Q: What does r2SCAN give for Mg2In5Bi (space group Pbam)?
A: The E$_{form}$ is -0.04 eV atom⁻¹.

Q: What does r2SCAN give for CoPdSb2 (space group P-3m1)?
A: The E$_{form}$ is -0.22 eV atom⁻¹.